r2SCAN+rVV10 predicts that the reaction [C4H9O3P]H* + Ru(EtCp)2 → [C4H9O3P]Ru(EtCp)* + EtCpH (Ru(EtCp)2 = bis(ethylcyclopentadienyl)ruthenium) at a full inhibitor layer of butylphosphonic acid (bound by BuPO3H2 + OH* → PC4H10O3* + H2O; 5.4 per nm²), less one molecule per cell, on amorphous Al$_2$O$_3$ surface bearing 7.2 OH groups per nm² (1.11 nm² cell) (remark: one patch of a glass that a learned potential made; the reference layer relaxed to a lower form; the slab has a lower form) has a reacting H-C distance at the transition state of 1.35 Å, a reacting Ru-O distance at the transition state of 2.21 Å, a reacting O-H distance at the transition state of 1.28 Å, a reacting Ru-C distance at the transition state (shortest of 5) of 2.27 Å and a reacting Ru-C distance at the transition state (longest of 5) of 3.21 Å.
r2SCAN+rVV10 gives the reaction O-H* + Ru(tmm)(CO)3 → O-Ru(CO)3(tmm·H)* (Ru(tmm)(CO)3 = tricarbonyl(trimethylenemethane)ruthenium) at a full inhibitor layer of butanoic acid (bound by nPrCOOH + OH* → C4H7O2* + H2O; 3.4 per nm²) on amorphous SiO$_2$ surface bearing 4.1 OH groups per nm² (1.45 nm² cell) (remark: an unconfirmed saddle; one patch of a glass that a learned potential made; the slab has a lower form) a reacting H-C distance at the transition state of 1.25 Å, a reacting Ru-O distance at the transition state of 3.49 Å, a reacting O-H distance at the transition state of 1.59 Å and a reacting Ru-C distance at the transition state of 2.50 Å.